The (11$\bar{2}$0) face of AlCu [R$\bar{3}$m, No. 166] (t$_{film}$ = 7.0 Å) was studied in EAM (force field), where its surface energy equals 1.43 J/m2.
Si$_{5}$GeN$_{8}$ [R$\bar{3}$m, No. 166] was studied in PET-MAD-S 1.6 (machine-learned potential), where its energy of mixing from Ge3N4 and Si3N4 in the Fd-3m structure equals 28.13 meV/atom.
Within PBE+D3, a 2D sheet of MgZnSn$_{6}$O$_{8}$ (remark: doubtful: it includes the strain energy of another functional's geometry) is found to have an energy of mixing from MgSn3O4 and ZnSn3O4 as such sheets of 0.533 meV/atom.
The (001) surface of AlPO4 [P21] (4.5 Å film) was studied in r2SCAN, where its electron affinity equals 2.31 eV.
Within r2SCAN+D3(BJ), In$_{6}$As$_{4}$SbP [Cm, No. 8] (remark: doubtful: it includes the strain energy of another functional's geometry) is found to have an energy of mixing from In3As2Sb and In3As2P in the Imm2 structure of 6.850 meV/atom.
The (100) surface of Ba2CdAs2 [Cmc21] (9.1 Å film) was studied in PBEsol, where its computed band gap equals 0.54 eV.
Co$_{3}$AlFe$_{2}$ [P$\bar{3}$m1, No. 164] was studied in PET-OMat-S (machine-learned potential), where its bulk modulus equals 186 GPa.
Within r2SCAN, rutile vanadium dioxide (with +2.4% equibiaxial strain applied parallel to (001)) is found to have a density of states within about 0.4 eV of the Fermi level of 0.457 states/eV per atom, a spin polarisation near the Fermi level of 99.29 % and a largest spin moment on one atom of 1.119 μB.
YAl$_{3}$P$_{4}$ [Cm, No. 8] was studied in PBE, where its hole mass (harmonic mean over directions) equals 1.092 m_e.
BaPb$_{3}$ [R$\bar{3}$m, No. 166] was studied in PBE, where its density of states within about 0.4 eV of the Fermi level equals 0.538 states/eV per atom.
Within LAK, a 2D sheet of WAsBr (biaxially strained in-plane by +2%) (remark: doubtful) is found to have an ionization energy of 6.11 eV.
A 2D sheet of BiSbSTe$_{2}$ [R3m, No. 160] (thickness of 2 layers) was studied in HSE06@PBE (remark: doubtful), where its ionization energy equals 4.48 eV.